First-principles data

| crystal | functional | remark | result |
|---|---|---|---|
| MnSb (101̄0)/BiInO₃ (100) interface | r2SCAN+rVV10 with HSE06 band edges | this method failed a lab check: a barrier's change between two metals on one substrate | Schottky barrier height for electrons 1.14 eV; Schottky barrier height for holes 2.70 eV |
| Ba₂Nb₅O₉ (001)/K₂MgH₄ (001) interface | r2SCAN+rVV10 with HSE06 band edges | this method failed a lab check: a barrier's change between two metals on one substrate | Schottky barrier height for electrons 1.48 eV; Schottky barrier height for holes 3.12 eV |
| Cu (110)/rhombohedral BaTiO₃ (112̄0) interface | r2SCAN+rVV10 with HSE06 band edges | this method failed a lab check: a barrier's change between two metals on one substrate | Schottky barrier height for electrons 0.211 eV; Schottky barrier height for holes 3.46 eV |
| Cu (100)/MgGeP₂ (001) interface | r2SCAN+rVV10 with HSE06 band edges | this method failed a lab check: a barrier's change between two metals on one substrate | Schottky barrier height for electrons 1.36 eV; Schottky barrier height for holes 0.726 eV |
| TiN (100)/Ba₂PCl (101̄4) interface | r2SCAN+rVV10 with HSE06 band edges | this method failed a lab check: a barrier's change between two metals on one substrate | Schottky barrier height for electrons 0.447 eV; Schottky barrier height for holes 1.37 eV |
| amorphous Nb0.6Ga0.4O2.1 on 4H-SiC | r2SCAN with hybrid band edges | a learned potential made the glass; this method failed a lab check: barrier for electrons | conduction-edge offset (barrier for electrons) -0.215 eV |
| IrO₂ (100)/Si (110) interface | r2SCAN+rVV10 with HSE06 band edges | this method failed a lab check: a barrier's change between two metals on one substrate | Schottky barrier height for electrons 0.837 eV; Schottky barrier height for holes 0.279 eV |
| I4/mmm WSi2(110) on R-3m Sr3P2O8(0001) | r2SCAN+rVV10 with HSE06 band edges | this method failed a lab check: a barrier's change between two metals on one substrate | Schottky barrier height for electrons 4.03 eV; Schottky barrier height for holes 3.50 eV |